Computed values

DFT-HSE06 run on V_O near the SiO2/Si0.75Ge0.25(110) interface, Si0.75Ge0.25 strained to Si, d = 4.3 Å from interface 1 into a-SiO2, local coordination 2 × Si (remark: one site in one model; one charge is only metastable; this method missed its lab check; includes rebonding) finished: mass-weighted atomic displacement on charge capture or emission, ΔQ (+2/0) = 13.4 amu^½ Å
rev-vdW-DF2 on r2SCAN+rVV10 geometries run on In2O3 glass, reaction In-O + NH3 → In-NH2 + H-O of one molecule with one In-O bond, one In–O bond (2.21 Å, chosen for a low saddle-point energy), In under attack 5-fold coordinated by O, leaving O 4-fold by In at 86°, 94° and 146° to the bond (remark: not checked against measurements; a learned potential made the glass; other bonds change too; the search is unsure in glasses with a metal; counted from a lower form of the glass) finished: reactant complex energy with respect to the isolated molecule and the empty glass = 0.74 eV
r2SCAN+rVV10 run on clean (010) face of orthorhombic NiSi (Pnma, shortest axis b), O atom (bonded to C and Ti, and to Ni of the surface) of intact adsorbed Ti(OiPr)4, θ = 0.44 nm⁻² (remark: the thin slab distorts; the surface is metastable, as it has a lower form; partly dissociated, with a bond stretched by over 18%) finished: O-C bond distance = 1.44 angstrom, O-Ti bond distance = 1.89 angstrom, bond length between adsorbate O and surface Ni = 2.01 angstrom, height above the topmost non-hydrogen atom of the adsorbate-free surface = 2.1 angstrom
r2SCAN on HSE06 geometries run on monoclinic HfO2 (P21/c), La on Hf's site next to interstitial Cu, charge +1, spin 1/2, about C1 symmetry, nucleus: O with 1 Cu at 1.91 Å, 2 Hf at 2.06 to 2.17 Å and 1 La at 2.34 Å, 1.91 Å from the atom with the most spin finished: eQV_zz/h at the ¹⁷O nucleus = -4.25 MHz, Voronoi atomic spin population ρ = 0.101 electrons
r2SCAN+rVV10 run on amorphous SiO2 network averaging 1/6 OH group per Si atom (model stoichiometry Si36O75H6), one CO2 molecule, at one cell's bottleneck, in a ring of 11 Si and 11 O atoms, centred 1.91 Å from the nearest atom of the undisturbed glass, closest contact O to H 2.18 Å, at the transition state (remark: the glass is a bond-switching model) finished: molecular Bader charge = -0.06 e, max. bond length (molecule) = 1.169 angstrom, largest shift in position of a host atom = 0.85 angstrom, host strain energy = 0.56 eV
r2SCAN+rVV10//rev-vdW-DF2 run on the reaction CH3CH2I* → CH3CHI* + H* on Mo(110) precovered with 1.7 C6H6 per nm², 1.75 nm² cell (remark: the same calculation in rev-vdW-DF2 missed its lab check on clean surfaces' barriers; any barrier to entering the layer is left out; only an estimate, as no saddle converged; a reactant or product has no intact minimum; further bonds break past the saddle) finished: TS energy vs. gas-phase reactant = -1.29 eV
r2SCAN on PBEsol geometries run on cubic RhAl (#221), F randomly substituted for Rh, concentration 12% on the rhodium sublattice, 6.1 per 100 sites overall (remark: many defects may have changed form on relaxing) finished: rough proportion of the projected density of states (PDOS) at the Fermi energy due to rhodium = 90 %, rough proportion of the projected density of states (PDOS) at the Fermi energy due to aluminum = 8 %, rough proportion of the projected density of states (PDOS) at the Fermi energy due to fluorine = 2 %
HISS run on N on Si's site with added H near the SiO2/Si(001) interface, model 3, 3.9 Å from interface 1 on the Si side (remark: one site in one model; not checked against measurements) finished: ΔE_rxn for passivation (ref. molecular H2, EF at Si midgap, neg. = exothermic) = -1.07 eV
PBEsol on r2SCAN geometries run on tetragonal TiTaN2 (#141), vacancy-mediated Au diffusion, ordered alloy, substitutional on the N site, paired with a N vacancy (remark: the same calculation in r2SCAN missed its lab check; diffusion in real samples may be far faster) finished: Ea for diffusion, equilibrium cv, vs. N2 = 4.84 eV
transition-state theory with Eckart tunneling on PBE0-D3(BJ)//ωB97X-D3(BJ) run on the gas-phase silylation GaF3 + SiHCl3 → Ga(SiCl3)F2 + HF (remark: not checked against measurements) finished: log10 rate constant (cm3 molecule-1 s-1, 100 °C, high-P limit) = -29.6, log10 rate constant (cm3 molecule-1 s-1, 200 °C, high-P limit) = -26.4, log10 rate constant (cm3 molecule-1 s-1, 300 °C, high-P limit) = -24.2, log10 rate constant (cm3 molecule-1 s-1, 400 °C, high-P limit) = -22.7
HSE06 (partly with r2SCAN force constants) + T-matrix run on MgO (Fm-3m), K on Mg's site, charge -1 (remark: not checked against measurements; the defect's scattering is probably a little low; a charged defect's resonance can depend on the cell's size) finished: lowest resonance frequency in phonon scattering from the phase shifts, including broad resonances = 7.1 THz
DFT-HSE06 run on α-Al2O3 (#167), C-Y pair (C(O)–Y(Al)), charge 0, spin 1, about C1 symmetry, nucleus: O with 4 Al at 1.85 to 1.97 Å, 2.65 Å from the atom with the most spin finished: net p-electron spin within the atom's projector augmented-wave sphere = 0.033 electrons
rev-vdW-DF2 run on CH3CH2OH(ad) → CH3CHOH(ad) + H(ad) on Cp/Ru(0001) (Cp precoverage 1.9 × 10¹⁴ cm⁻²), lateral cell area: 1.59 nm² (remark: not checked against measurements) finished: ΔE of reaction with adsorbates at infinite separation = -0.12 eV
r2SCAN+rVV10 run on bare Ni(111), etch step CCl4(g) → CCl3 (on 3 Ni) + Cl (on 3 Ni), where the CCl3 is held only through its Cl, with no bond from its C to the surface (CCl4 breaking its C-Cl bond), 0.83 nm² cell (remark: not checked against measurements) finished: E_ads of the reactant prior to reaction (more negative = stronger binding) = -1.00 eV
DFT-PBEsol run on SiO2(101) (α-cristobalite, 4.9 single silanols/nm²), band of the Si-O stretch of OH bonded to Hf and Si (one mode per cell) at the reacting site after the step O-HfCl3* + glycol → O-HfCl2(OCH2CH2OH)* + HCl (earlier: HfCl4 binds at O-H and loses Cl as HCl), A_cell = 1.6 nm² (remark: not checked against measurements; another conformer than in r2SCAN+rVV10; the product may have lower forms; rough, from few k-points) finished: IR intensity per cell summed over both in-plane directions = 170 km/mol
harmonic transition-state theory on optB88-vdW//rev-vdW-DF2 run on reaction Al(iPr-amd)(C2H5)* → Al(iPr-amd)* + C2H5* on Al/Cu-terminated θ-CuAl2(101), iPr-amd: N,N'-diisopropylacetamidinate (remark: the same calculation in rev-vdW-DF2 missed its lab check on barriers) finished: log10 kf(200 °C) in s⁻¹ = 4.1, log10 kf(300 °C) in s⁻¹ = 5.7, log10 kf(400 °C) in s⁻¹ = 6.9, log10 of the backward rate constant in site⁻¹ s⁻¹ at 300 °C and unit coverages = 8.0
B3LYP-D4/C-PCM with no outer waters run on aqueous [Au(NO3)(OH)]⁻, linear, singlet, ligand bound by 1 O; ligand, in any protonation state: nitrate finished: internuclear distance between the most positively charged H and the O bonded to it = 0.970 angstrom, ZPE correction = 73.2 kJ/mol, Au coordination number = 2
ωB97M-V/C-PCM//B3LYP-D4 run on the aqueous cleavage of the Si-N bond of Si(NHSiH3)(NH2)2-NHSiH3 (a cluster model of silicon nitride) by F⁻ with NH4⁺, 3 further explicit waters, etchant at 1 mol/L, its parts already together, associative path (remark: this method missed its lab check; probably overstates the barrier, as another protonated group would leave first; ωB97M-V's Si-N barriers are far below those from measured etch rates) finished: Gibbs free energy barrier at 25 °C (largest rise from the reactants or any preceding minimum, including off-path minima) = 65.5 kJ/mol, log10 of the per-bond transition state theory rate in s⁻¹ at 25 °C with 1 M preformed etchant complex = 1.3
PBEsol ΔSCF on r2SCAN+rVV10 geometries run on bare (110) surface of rutile SnO2, surface Sn atom (bonded to 5 O, and to O of the adsorbate; 1.5 Å below the adsorbate-free surface's top heavy atom; one of 2 alike) beside reacted HCOOH (split into CHO2 (on Sn) and H (on O)), θ = 0.78 nm⁻² (remark: its lab check passed, but had no case like this; its calibration, in a metal, may not carry over; other products may be lower) finished: Sn 3d5/2 BE (vs. E_vac of the adsorbate-free surface, one-point calibration to experiment) = 492.97 eV
DFT-PBEsol run on N/H anion-codoped Pca21 HfO2, N on 1.56% and H on 1.56% of the anion sublattice, Hf32O62NH cell, zero applied stress, homogeneous P reversal with polar → spacer and spacer → polar layer transformation (remark: the same calculation in r2SCAN+rVV10 missed its lab check; another path to the same state is lower; real films switch at far lower fields) finished: theoretical intrinsic coercivity from the steepest slope of the polarization-reversal path, forward = 17.6 MV/cm, backward intrinsic coercive field (maximum-slope estimate from the switching path) = 15.2 MV/cm
HISS run on regular O atom (as a self-trapping site) near the interface of SiO2 on the polar faces of 4H-SiC, 0.9 Å into the amorphous SiO2 from interface 1, the Si face, (0001), of 4H-SiC against SiO2, at a site bonded to 2 Si, Fermi level at the VBM of 4H-SiC (remark: one site in one model; not checked against measurements) finished: formation energy of the 0 charge state from the as-built neutral site = 0.00 eV
PBEsol on HSE06 geometries run on HfZrO4 (Pc), Sc on Hf's site next to Sc on Hf's site, polar orthorhombic phase, Hf and Zr in alternate (001) planes, charge -1, spin 1/2, about C1 symmetry, nucleus: O with 2 Sc at 2.15 to 2.25 Å and 1 Zr at 2.25 Å, with the most spin (remark: this charge is never the stable one) finished: isotropic hyperfine interaction with the oxygen-17 nucleus = -22.5 MHz, anisotropic ¹⁷O hyperfine coupling constant b (A∥ = a + 2b) = -86.5 MHz, eQV_zz/h at the ¹⁷O nucleus = -9.25 MHz, Voronoi atomic spin population ρ = 0.591 electrons
RPBE//rev-vdW-DF2 run on SiCl2I(ads) → SiClI(ads) + Cl(ads) on tetragonal MoSi2(110) (Mo/Si termination) (remark: not checked against measurements) finished: ΔE of reaction with adsorbates at infinite separation = -0.13 eV
DFT-r2SCAN run on amorphous Ga-Zn oxide (Ga:Zn = 1:5), Zn atom (bonded to 4 O; 3.42 Å from the defect) at an O vacancy (charge +2; the missing O was bonded to 2 Ga and 1 Zn; nearest metals Ga at 2.1 Å, Zn at 2.6 Å, Zn at 3.0 Å, Ga at 3.3 Å and Zn at 3.4 Å) (remark: such values missed their lab check; a learned potential made the glass; the sign means little, as η is near 1) finished: ⁶⁷Zn NMR quadrupolar coupling parameter C_Q = -10.2 MHz, quadrupolar asymmetry parameter ηQ = 0.94